Computed values

At the HISS level, ZrGe3O8 (space group P2) shows a G_H of 95.87 GPa, a Young's modulus (Voigt–Reuss–Hill average) of 256.1 GPa, an E_mix (ref. GeO₂ and ZrO₂, both Pbcn) of 56.28 meV/atom, a ν_VRH of 0.336, a polycrystalline P-wave velocity of 7.888 km s⁻¹ and a transverse elastic wave velocity in the polycrystal of 3.922 km s⁻¹.
At the r2SCAN+rVV10 level, a 2D form of InNbO₃ shows an IP of 5.91 eV.
According to HSE06, the (311) facet of CaF2-type PtAl₂ (d_slab = 14.2 Å) (remark: doubtful: it includes the strain energy of another functional's geometry) has a specific surface energy of 1.80 J m⁻².
According to r2SCAN, a Mn-on-Mg substitution (MnMg) in MgLaAu₄Zn₂ (space group No. 166) (1 in every 4 substituted) has a density of states within about 0.4 eV of the Fermi energy of 0.408 states/eV per atom, a spin polarization P close to the Fermi level of -3.45 %, a M_tot per cell of 4.365 μB and a largest single-site spin moment (m_max) of 4.295 μB.
According to r2SCAN, HfNbNiGe2 (space group C2/m) has an average volume per atom of 15.6 Å³ per atom.
According to LDA, F substituting for O (site 1 of 3) in NaH3N2C2O3 (space group P21/m) (1 in 12) has a calculated HOMO-LUMO energy gap ΔE_HL of 0.823 eV.
At the r2SCAN+SOC level, the (0001) facet of Ir (space group No. 194) (d_slab = 6.6 Å) shows a density of states within about 0.2 eV of the Fermi energy of 1.564 states/eV per atom.
At the HISS level, a Ga-on-Zn substitution (GaZn) in Sr₄Zn (space group No. 139) (1 in every 5 substituted) shows a density of states within about 0.4 eV of the Fermi energy of 0.875 states/eV per atom.
According to r2SCAN+D3(BJ), a S-on-Se substitution (SSe) (site 3 of 4) in AsSe₂ (space group No. 12) (1 in every 24 substituted) has a lattice parameter a of 15.60 Å, a length of lattice vector b of 3.839 Å, a c-axis lattice parameter of 12.00 Å, an average nearest-neighbor distance at the doped site of 2.220 Å and a change in cell volume per atom of -0.620 %.
According to PBEsol, W substituting for Ga in L12 Fe3Ga (space group Pm-3m) (1 in 8) has a density of states within about 0.4 eV of the Fermi energy of 0.780 states/eV per atom, a spin polarization P close to the Fermi level of -27.63 %, a M_tot per cell of 51.63 μB and a largest single-site spin moment (m_max) of 2.269 μB.
At the PBEsol level, the (112̄0) facet of Co₃Ag (space group No. 187) (d_slab = 7.7 Å) shows a calculated electronic band gap of 0.00 eV.
At the rev-vdW-DF2 level, the (112̄0) facet of Ti₂CSb (space group No. 166) (d_slab = 4.8 Å) shows a density of states within about 0.2 eV of the Fermi energy of 0.859 states/eV per atom.
According to HSE06+D3, a 2D form of In₈TeS₂Se₅ (space group No. 6) (2-layer-thick film) (remark: doubtful) has an electron affinity (EA) of 4.14 eV.
At the HSE06 level, a neutral Li interstitial in Sr2Au2PAs (space group P-6m2) (24-atom cell, from the pure elements) (remark: doubtful: it includes the strain energy of another functional's geometry) shows an E_f of 1.51 eV.
According to BEEF-vdW, a Hg-on-In substitution (HgIn) in Sr₂Cu₃InGe₄ (space group No. 115) (1 in every 4 substituted) has a density of states within about 0.4 eV of the Fermi energy of 0.338 states/eV per atom.
According to HSE06, the (001) facet of Pd₈AuZn₂ (space group No. 12) (d_slab = 17.8 Å) (remark: doubtful: it includes the strain energy of another functional's geometry) has a specific surface energy of 1.55 J m⁻².
At the HSE06 level, Tc substituting for Re in NiRe2O8 (space group P-3m1) (1 in 6) shows a calculated max. energy gap near E_F of 4.317 eV, a calculated HOMO-LUMO energy gap ΔE_HL of 4.317 eV, a M_tot per cell of 6 μB and a largest single-site spin moment (m_max) of 1.761 μB.
At the HISS level, the (010) facet of BiAsS₃ (space group No. 62) (d_slab = 3.8 Å) (remark: doubtful: it includes the strain energy of another functional's geometry) shows a specific surface energy of -0.04 J m⁻².
At the HSE06 level, Cu substituting for Au in HfAuIn (space group Cmcm) (1 in 10) (remark: doubtful: it includes the strain energy of another functional's geometry) shows a substitution energy of 0.82 eV.
According to PBEsol, the (010) facet of Pt₅Ni (space group No. 65) (d_slab = 11.6 Å) has a density of states within about 0.2 eV of the Fermi energy of 1.646 states/eV per atom, a spin polarization P close to the Fermi level of -32.71 % and a largest single-site spin moment (m_max) of 0.759 μB.
According to HSEsol+SOC, the (100) facet of La₃B₂N₄ (space group No. 71) (d_slab = 5.4 Å) (remark: doubtful: the cells may differ in a second way, such as a distortion that only some of them made, so their differences needn't come from the stated change) has a work function φ of 3.14 eV.
According to r2SCAN, a (001)-oriented slab of Fe₃Pt₂ (around 9 Å thick, {100} surface in the parent cubic setting, substitutional Ru on the outermost Fe sites) (remark: doubtful) has a work function φ of 4.80 eV.
According to PET-OMAD-S (machine-learned potential), ScAgTiS₄ (space group No. 74) has a formation enthalpy of -1.31 eV atom⁻¹.
According to PBEsol, Fe₂PdPtTe₈ (space group No. 12) has a mean separation ⟨d⟩ between palladium and its 6 closest neighbors of 2.688 Å and a mean separation ⟨d⟩ between platinum and its 6 closest neighbors of 2.682 Å.